{"formula": "Zn2GeSiN4", "sg": "Pc, monoclinic", "xc": "SevenNet-0 (machine-learned potential)", "remark": "without LO-TO splitting", "top optical phonon [cm⁻¹]": 816}
{"formula": "ordered TiS1.5Se0.5", "case": "sheet, uniaxially strained by +2% along a shortest lattice vector", "xc": "DFT-LDA", "electron affinity [eV]": 6.1}